Y₃Ni₂Au₂ (No. 2); DFT-r2SCAN; calculated E_gap 0.00 eV
MgCdZn₂Te₄ (No. 8); DFT-HSE06; calculated E_gap 1.81 eV
Mg2HfZn3, (101) film, about 12 Å thick ({310} on the underlying cubic axes), with Ca for the outermost Mg; DFT-HSE06; calculated E_gap 0.00 eV
TaCrMo₄ (No. 10); DFT-r2SCAN; calculated E_gap 0.00 eV